Computed values

crystal, space group, theory, real dielectric function ε_1(633 nm), imaginary part of the dielectric function at 633 nm
MnCoIr2, I-4m2, r²SCAN, -2.6, 34